First-principles data

transition-state theory on optB88-vdW//r2SCAN+rVV10 gives tetrakis(dimethylamido)hafnium adsorbed on a full inhibitor layer of pyridine (bound by pyridine → C5H4N* + ½ H2; 4.6 per nm²) on bare Mo(110) (1.54 nm² cell) (remark: not checked against measurements; with estimated vibrations) a log10 k_des (k_des in s⁻¹) for desorption of the intact molecule at 150 °C of 9.9, a log10 k_des (k_des in s⁻¹) for desorption of the intact molecule at 250 °C of 11.7 and a log10 k_des (k_des in s⁻¹) for desorption of the intact molecule at 350 °C of 12.9.
B2GP-PLYP-D3(BJ)//ωB97X-D3(BJ) gives the gas-phase dissociative electron attachment e⁻ + c-C3F6 → C3F5 (SMILES F[C]1C(F)(F)C1(F)F) + F⁻ (parent molecule: hexafluorocyclopropane) (remark: not checked against measurements) a minimum energy thermochemically required for the reaction at 0 K of 1.55 eV.
r2SCAN gives a free-standing [100] nanowire (d = 0.43 nm) of Rh (elemental rhodium) (Fm-3m, no. 225) (periodic cell containing 4 atoms) (remark: magnetic here, unlike the bulk, perhaps spuriously) a maximum magnetic moment per atomic site of 1.45 Bohr magnetons and a summed site magnetic moments Σm_i per 4-atom cell of 5.80 Bohr magnetons.
harmonic transition-state theory on r2SCAN+rVV10//rev-vdW-DF2 predicts that the reaction SiHN(C(CH3)(NCH3))(CH3)* → SiN(C(CH3)(NCH3))(CH3)* + H* on Si-terminated NiSi2(111) (remark: the same calculation in rev-vdW-DF2 missed its lab check on barriers) has a base-10 logarithm of the forward reaction rate constant in s⁻¹ at 200 °C of 8.6, a base-10 logarithm of the forward reaction rate constant in s⁻¹ at 300 °C of 9.4, a base-10 logarithm of the forward reaction rate constant in s⁻¹ at 400 °C of 9.9 and a base-10 logarithm of the per-site reverse rate constant in s⁻¹ at 300 °C and unit coverages of 9.5.
HSE06 on r2SCAN geometries predicts that an excess Ca atom in non-crystalline SiO2 (+2 charge state, average over supercells) (remark: not checked against measurements; a learned potential made the glass) has a migration barrier over 10 Å from the lowest-energy site of 0.96 eV.
B2GP-PLYP-D3(BJ)//ωB97X-D3(BJ) gives gaseous MoOCl(NEt2) (name: chloro(diethylamido)oxomolybdenum) (remark: not checked against measurements; a ground state's spin is unsure) a vertical ionization potential of 8.03 eV, a vertical first electron affinity of 0.95 eV and an EA_adiab of 1.27 eV.
r2SCAN+rVV10 gives a surface Zn atom (bonded to 4 O; 1.6 Å below the adsorbate-free surface's top heavy atom) beside reacted Ta(NMe2)5 (split into C8H24N4Ta (on Ga and O) and C2H6N (on Ga)) on pristine surface of amorphous InGaZnO4 (surface coverage 0.86 nm⁻²) (remark: one small patch, and a learned potential made the glass; other products may be lower) a min. Zn-O bond distance of 1.92 Å and a length of the longest zinc–oxygen bond of 2.05 Å.
PBEsol predicts that the Σ35 (513)[11-2] symmetric tilt grain boundary in fluorite CoSi2 (remark: not checked against measurements; may include another fault beside the boundary; a lower structure may exist) has a γGB of 1.168 J/m².
DD-RSH-CAM predicts that beryllium on the zirconium site (Be_Zr) in t-zirconium(IV) oxide has a (4+/3+) level relative to the valence band maximum of 1.82 eV and a (4+/3+) level's depth below the conduction band minimum of 4.85 eV.
rev-vdW-DF2 gives the reaction CN* → C* + N* on Si-terminated MnP-type RhSi(011) (axes b < a < c) (remark: not checked against measurements) a ΔE of reaction with adsorbates at infinite separation of 1.93 eV.
RPBE//r2SCAN+rVV10 predicts that the etch step (*O)2SiF2 + CF4(g) → (*O)SiF3 + *OCF3 (CF4 breaking the Si-O back bond; once the site has reacted with 1 HF) on amorphous SiO2 slab terminated with OH at an areal density of 4.1 nm⁻² (reacting Si: initial d(Si-F) = 1.57, 1.58 Å, d(Si-O) = 1.60, 1.61 Å, 1.61 Å bond broken, 1.45 nm² supercell) (remark: not checked against measurements; one patch of a glass that a learned potential made; one site of one small amorphous model; the surface is metastable, as it has a lower form) has an adsorption energy E_ads before reaction (negative = exothermic) of 0.46 eV, a relative energy of the product (separated reactants = 0) of 0.04 eV and a relative energy of the product at the best site found (separated reactants as zero) of -0.01 eV.
r2SCAN + T-matrix and Boltzmann transport gives the antimony monovacancy (V_Sb) in AlSb (aluminium antimonide) (net charge +3 per defect, number density 1 x 10^20/cm^3, scattering by free charge carriers excluded) (remark: this method missed its lab check on dopants that give free carriers; the defect's scattering is probably a little low; a lower structure may have been missed; this charge state may not be the stable one) a κL at 200 K of 16.3 W/m·K, a κL at 400 K of 11.0 W/m·K and a κL at 600 K of 8.67 W/m·K.